Simulation summary

LaSbO3 (space group P21/m) by RPBE (remark: doubtful) → reciprocal of the direction-averaged inverse hole effective mass 1.903 mₑ
ordered Sn0.5Ge0.5Bi2Se4, 2D form by GLLB-SC → reciprocal of the direction-averaged inverse hole effective mass 0.583 mₑ
ordered In0.4Ga0.2Al0.4N (space group R3m) by DFT (PBEsol) → reciprocal of the direction-averaged inverse hole effective mass 0.437 mₑ
GaBO2S (space group Ima2), +1.2% shear strain between [010] and [001] by DFT (PBEsol) (remark: doubtful) → reciprocal of the direction-averaged inverse hole effective mass 3.051 mₑ
ordered MgSe0.8Te0.2 (space group I-4m2) by mBJ → reciprocal of the direction-averaged inverse hole effective mass 0.826 mₑ
hexagonal diamond (C), biaxially strained by +1.6% in the (0001) plane, cell otherwise fixed by revPBE+D3(BJ) → reciprocal of the direction-averaged inverse hole effective mass 0.456 mₑ, E(ε) − E(0) 11.43 meV per atom, average in-plane stress (tensile positive) 19.70 GPa [observed: C (diamond, Fd-3m): hole mass 1.1 m_e (single crystal, effective mass from Hall data, natural p-type, Hall measurements)]
Mo1 Se1 Te1 (space group Pmmn) by DFT (PBEsol) → reciprocal of the direction-averaged inverse hole effective mass 1.427 mₑ
delta-MgB2H8, biaxial ε_∥ = +1%, (100) plane by r2SCAN meta-GGA → reciprocal of the direction-averaged inverse hole effective mass 1.841 mₑ, E(ε) − E(0) 0.099 meV per atom, average in-plane stress (tensile positive) 0.387 GPa
Ba1 Hf1 O6 Sn1 Sr1 (space group Pmmm), ε = +1.6% along [010], all other strain components zero by DFT (PBE) (remark: doubtful) → reciprocal of the direction-averaged inverse hole effective mass 1.207 mₑ
Mo2 O11 V2 (space group R-3m), ε = -1.5% along [0001], all other strain components zero by r2SCAN+D3(BJ)-ATM (remark: doubtful) → reciprocal of the direction-averaged inverse hole effective mass 2.064 mₑ
ordered Cd0.75Zn0.25Te0.5Se0.5 (space group Pm), biaxial ε_∥ = -0.75%, (001) plane by DFT (PBEsol) → reciprocal of the direction-averaged inverse hole effective mass 0.157 mₑ, E(ε) − E(0) 0.856 meV per atom, average in-plane stress (tensile positive) -0.557 GPa
Ga4AlN5 (space group R3m), +1.12% shear strain between [1-100] and [0001] by DFT (PBEsol) → reciprocal of the direction-averaged inverse hole effective mass 0.450 mₑ, E(ε) − E(0) 0.407 meV per atom, shear stress component 1.040 GPa